DFT results

crystal & space group & system & method & γ$_{surf}$ [J/m2] \\
\hline
La$_{5}$Si$_{4}$(111) surface & P4$_{1}$2$_{1}$2, no. 92 & - & r2SCAN & 1.0 \\
ZrNbN$_{2}$(210) surface & P4/mmm, no. 123 & - & r2SCAN & 1.8 \\
ZrNiGe$_{2}$(001) surface & P4/nmm, no. 129 & - & r2SCAN & 1.4 \\
Hg8Cd7TiO16 & C2/m & (010) surface & r2SCAN & 0.6 \\
BaAl5 & P6/mmm & (20-21) surface & r2SCAN+rVV10 & 0.9 \\
Y$_{2}$Zn$_{5}$Si(112) surface & Cmcm, no. 63 & - & r2SCAN+rVV10 & 1.6 \\
CaTiPd6 & P4/mmm & (110) surface & r2SCAN & 1.6 \\
Cu$_{2}$GaAlTe$_{4}$(100) surface & I-4, no. 82 & - & r2SCAN+rVV10 & 0.9 \\